Within TASK, V_O near the orthorhombic Hf0.5Zr0.5O2(100)/amorphous SiO2 interface (orthorhombic Hf0.5Zr0.5O2 side, distance to interface 1 = 0.3 Å) (remark: one site in one model; a metastable level in HSE06; the same calculation in HSE06 missed its lab check) is found to have a trap level E_t(+2/+1) referenced to E_V of orthorhombic Hf0.5Zr0.5O2 of 4.04 eV and a trap level E_t(+1/0) referenced to E_V of orthorhombic Hf0.5Zr0.5O2 of 2.88 eV.